crystal  space group  system  method  result
Hf2ZrNbS8  P3m1  -  r2SCAN+D3(BJ)  a-axis length 3.573 Å; unit cell dimension c 23.40 Å; crystal density 5.118 g/cc; avg. NN distance rNN 2.526 Å; shortest Zr–neighbor distance in the first coordination shell 2.542 Å; longest Zr bond length in the first coordination shell 2.543 Å
Pt2ZnIn2  P-3m1, No. 164  at a pressure of 8 GPa  PET-MAD-S 1.6 (machine-learned potential)  average volume per atom 17 Å^3/atom
ε-TaN  P-62m, No. 189  applied [1-100]–[11-20] shear of +3.6%  SCAN  DOS within ~0.2 eV of EF 0.094 states/eV per atom
Co3Mn2Ru2Ni  P-4m2, No. 115  -  PET-OMat-S (machine-learned potential)  elastic constant C44 150.9 GPa; νH 0.152; speed of sound (longitudinal, polycrystalline) 5.259 km s⁻¹; transverse wave speed cT in a polycrystalline solid 3.370 km s⁻¹; Debye temperature from elastic constants 485.9 K